Calculated properties

crystal	symmetry	case	functional	calculated minimum vertical band gap [eV]
Al₃BN₄	No. 6	under 2 GPa	HSE06@PBE	5.605
Ca₄SeTe₃	No. 221	-	hybrid DFT (HSE06)	2.480